DFT results

When Cu7Co (space group P-6m2) (using the Cu7Ag cell parameters) is calculated with PBEsol+DMFT, the computed band gap is 0.00 eV.